First-principles data

1. (201)-oriented Ti2WSi2 surface (P4/mbm): PBEsol γ_surf 2.5 J/m2
2. (110)-oriented inverse perovskite La3InN surface: r2SCAN γ_surf 1.0 J/m2
3. (014)-oriented Ti4Ge3Si surface (P21/m): r2SCAN γ_surf 1.2 J/m2
4. GdAg3Br6 (C2), (110) surface: r²SCAN+rVV10 γ_surf 0.2 J/m2
5. (11-1)-oriented TiMo2C2 surface (C2/c): r²SCAN+rVV10 γ_surf 2.7 J/m2
6. (02-3)-oriented Sr8BiZr7O24 surface (P-1): r2SCAN (remark: perhaps lowered by a distortion) γ_surf 1.1 J/m2
7. (010)-oriented TlHP2O7 surface (P21/c): r²SCAN+rVV10 γ_surf 0.6 J/m2
8. (31-1)-oriented Cd2Si2Sb3P surface (C2): r2SCAN (remark: may be polar) γ_surf 0.6 J/m2
9. (001)-oriented Mg5Ti13O30 surface (Pm): r2SCAN γ_surf 0.9 J/m2
10. (110)-oriented La3Co4Si4 surface (I-43m): r2SCAN γ_surf 1.5 J/m2
11. (10-14)-oriented SrCu4As2 surface (R-3m): r2SCAN γ_surf 0.7 J/m2
12. (112)-oriented B16As8P7N surface (I-4): r2SCAN (remark: may be polar) γ_surf 1.9 J/m2
13. (112)-oriented Mn4Fe3Al surface (C2/m): r2SCAN γ_surf 1.9 J/m2
14. (111)-oriented Pt2Bi5 surface (C2/c): r2SCAN γ_surf 0.6 J/m2
15. (131)-oriented Nb3SiN surface (Cmcm): r2SCAN γ_surf 2.0 J/m2
16. LaMg6Ag4 (P-6m2), (10-10) surface: r2SCAN γ_surf 0.9 J/m2
17. (11-20)-oriented Cu3VTe3Se surface (R3m): r2SCAN γ_surf 0.6 J/m2
18. (112)-oriented Ag4TeS5 surface (I4/m): r2SCAN γ_surf 0.4 J/m2
19. (111)-oriented CsNbN2 surface (Fd-3m): r2SCAN (remark: may be polar) γ_surf 1.2 J/m2
20. RbCuTe2 (P21/c), (111) surface: r²SCAN+rVV10 γ_surf 0.3 J/m2
21. (111)-oriented spiroffite-type Co2Te3O8 surface: r2SCAN γ_surf 0.4 J/m2
22. (001)-oriented Y3CuGe2 surface (Pnma): r²SCAN+rVV10 γ_surf 1.5 J/m2
23. (010)-oriented La27Ir17Zn surface (P1): r2SCAN γ_surf 0.8 J/m2
24. (101)-oriented LiCaBi surface (Pnma): r²SCAN+rVV10 γ_surf 0.8 J/m2
25. Ba2BiTaO6 (C2/m), (001) surface: r2SCAN γ_surf 0.7 J/m2
26. (010)-oriented PbMg15Ta8N24 surface (P1): r2SCAN γ_surf 1.0 J/m2
27. (11-20)-oriented CaNi2Zn3 surface (P6/mmm), spin-paired calculation: r2SCAN γ_surf 1.3 J/m2
28. (11-2)-oriented Cd4SiSe6 surface (Cc): r²SCAN+rVV10 γ_surf 0.5 J/m2
29. Ca3Pd4Si4 (Immm), (015) surface: r2SCAN γ_surf 1.1 J/m2
30. ε-VO(PO4) (Cc), (010)-oriented surface: r2SCAN γ_surf 0.9 J/m2
31. SrAg2In2 (Pnma), (302) surface: r2SCAN γ_surf 0.8 J/m2
32. Sr5ZrTi4O15 (R-3m), (01-12) surface: r2SCAN (remark: may be polar) γ_surf 1.9 J/m2